Calculated properties

* AuLi$_{5}$O$_{4}$ (space group C2/m), sulfur dopant on an oxygen site (SO), sublattice concentration 1/16: HSE06 lattice parameter a 4.747 Å, unit-cell parameter b 9.624 Å, c 4.746 Å, mean dopant-site bond length (CN = 6) 2.276 Å, relative change in mean atomic volume 4.961 %
* Al$_{5}$TaTi$_{4}$ (space group P2/m), (110) surface plane, 7.7 Å thick film: HSE06 calculated bandgap 0.0 eV
* SnCdPb$_{2}$Se$_{4}$ (space group R-3m), neutral interstitial copper (Cu$_\text{i}$), 32-atom supercell: vdW-DF3-opt1 calculated ε(lowest unoccupied) − ε(highest occupied) 0.000 eV
* Nb2MoGe2 (space group P4/mbm): PET-OMat-S (machine-learned potential) enthalpy of formation -0.3 eV per atom
* HgK$_{2}$Te$_{2}$ (space group C2/m), (010) surface plane, 3.5 Å thick film: HISS IP 5.2 eV
* YCuW2O8 (space group P-1): evGW0@r2SCAN median energy of optical transitions 7.963 eV
* AlRhFeHf, (110)-oriented film, ca. 9 Å thick, outermost aluminum exchanged for gallium: HSE12 (remark: doubtful) work function 4.1 eV
* Ga$_{2}$ZnMgBa (space group I-4m2), aluminum dopant on a gallium site (AlGa), 25% Al doping: HSE06 density of states within about 0.4 eV of the Fermi energy 0.385 states/eV per atom
* MgAu2F8 (space group P21/c): HSE06 calculated maximum gap around the Fermi energy 4.404 eV, calculated ε(lowest unoccupied) − ε(highest occupied) 4.404 eV
* GeSi4 (space group I41/amd), (001) surface, 6.8 Å film, hydrogen-capped: MS1 IP 5.5 eV
* Ga$_{5}$RhLa (space group P4/mmm), indium dopant on a gallium site (InGa) (12-fold site), sublattice concentration 1/20: HSE12s density of states within about 0.4 eV of the Fermi energy 0.268 states/eV per atom
* Mg₂Hg₄MnZnTe₈ (space group I4̄2m): PBEsol mean atomic volume 33 Å3/atom
* CoRhHfSc (space group F-43m), (110) surface plane, 6.7 Å thick film: HSE06 spin polarization near the Fermi level -0.48 %, maximum local spin moment 1.740 Bohr magnetons
* PtBaTe (space group P6$_{3}$/mmc), (11-20) surface plane, 4.6 Å thick film: HSE12 calculated bandgap 0.9 eV
* Al$_{2}$Zn$_{3}$Ag$_{2}$ (space group C2/m), neutral zinc antisite on the silver site (ZnAg), 28-atom cell, μ$_{i}$ = μ$_{i}$(pure element): r2SCAN+D4+SOC (remark: doubtful: it includes the strain energy of another functional's geometry) defect formation energy 0.1 eV
* IrBa (space group P6$_{3}$/mmc), (11-20) surface plane, 7.9 Å thick film: BEEF-vdW (remark: doubtful) density of states within about 0.2 eV of the Fermi energy 0.669 states/eV per atom
* NbHf$_{3}$C$_{2}$Si$_{2}$ (space group P3m1): PBEsol elastic stiffness coefficient c$_{33}$ 319.1 GPa, elastic stiffness coefficient c$_{44}$ 154.4 GPa, ν$_{H}$ 0.270, polycrystalline longitudinal sound velocity 5.651 km/s, v$_{t}$ (polycrystal) 3.173 km/s, Debye temperature from elastic constants 428.9 K
* CsMg2Cd2As3 (space group P-4m2), K substituting for Cs, 1 in 4: r2SCAN calculated maximum gap around the Fermi energy 1.156 eV, calculated ε(lowest unoccupied) − ε(highest occupied) 1.156 eV
* TaO$_{2}$ (space group P2$_{1}$/c), (010) surface plane, 4.8 Å thick film: HSE06 E$_{vac}$ − E$_{CBM}$ 3.9 eV
* Rh$_{3}$MnTi$_{4}$ (space group P4/mmm), (110) surface plane, 10.5 Å thick film: HSE06 calculated bandgap 0.0 eV
* Al2GeTe (space group I-42d), (110) surface, 14.8 Å film: SCAN E$_{vac}$ − E$_{CBM}$ 4.4 eV
* Pt$_{2}$Sc$_{3}$Mg (space group Pmc2$_{1}$), zirconium dopant on a scandium site (ZrSc) (site 1 of 3), sublattice concentration 1/12: r2SCAN+SOC density of states within about 0.4 eV of the Fermi energy 0.730 states/eV per atom
* RbFeSe2 (space group C2/c), P substituting for Se, 1 in 16: HSE06 lattice parameter a 7.631 Å, unit-cell parameter b 12.38 Å, c 5.790 Å, mean dopant-site bond length (CN = 2) 2.286 Å, relative change in mean atomic volume -0.217 %
* La$_{2}$PoH$_{4}$ (space group R-3m), neutral hydrogen vacancy defect (VH) (10-fold site), 49-atom supercell: HSE06 calculated maximum gap around the Fermi energy 1.088 eV, calculated ε(lowest unoccupied) − ε(highest occupied) 1.088 eV, net μ$_{spin}$ per cell 1 Bohr magnetons, maximum local spin moment 0.091 Bohr magnetons